Ca4AgTiN2 (Amm2) by r2SCAN => total magnetic moment per atom 0.39 μB per atom